Simulation summary

layered perovskite IrSr2O4, compare: mixture / PBEsol against the same mixture relaxed again / PBEsol energy relative to the mixture of competing phases: 5 meV atom⁻¹
CoGe2 (Cmce), compare: mixture / PBEsol against the same mixture relaxed again / PBEsol energy relative to the mixture of competing phases: -48 meV atom⁻¹
hexagonal InNi2 (P6_3/mmc), compare: mixture / PBEsol against the same mixture relaxed again / PBEsol energy relative to the mixture of competing phases: 99 meV atom⁻¹
FeCuAl (P4/nmm), compare: mixture / PBEsol against the same mixture relaxed again / PBEsol energy relative to the mixture of competing phases: 13 meV atom⁻¹
Ga2CoZr6 (P-62m), compare: mixture / PBEsol against the same mixture relaxed again / PBEsol energy relative to the mixture of competing phases: -38 meV atom⁻¹
Al2V5C3 (R-3m), compare: mixture / PBEsol against the same mixture relaxed again / PBEsol energy relative to the mixture of competing phases: 2 meV atom⁻¹
NbHf4N5 (I4/m), compare: mixture / PBEsol against the same mixture relaxed again / PBEsol energy relative to the mixture of competing phases: 30 meV atom⁻¹